Simulation summary

formula, symmetry, case, functional, remark, result
SiC, "P6_3mc, No. 186", "Ni_Si at the Si core of the vacancy-type Frank partial dislocation, 4H, 1/4[0001] Burgers vector, ⟨11-20⟩ line, (0001) fault, lowest core configuration found, one defect per 12.3 Å of dislocation line", DFT-r2SCAN, "this method missed its lab check in Si; the clean core has a lower form, which was corrected for", binding energy to the dislocation (positive = attractive) at a Fermi level 0.57 eV above the VBM 2.64 eV; binding energy to the dislocation (positive = attractive) at a Fermi level 1.74 eV above the VBM 2.22 eV
Si, "Fd-3m, No. 227", "interstitial Mn at the perfect screw dislocation, Burgers vector 1/2⟨110⟩, line along ⟨110⟩, core structure: glide set, reconstructed with a double period, one defect per 15.4 Å of line", DFT-r2SCAN, "this method missed its lab check; the clean core has a lower form, which was corrected for", "segregation energy to the dislocation for charge state +1, sign chosen so that positive means attraction 0.77 eV; segregation energy to the dislocation for charge state 0, sign chosen so that positive means attraction 0.74 eV"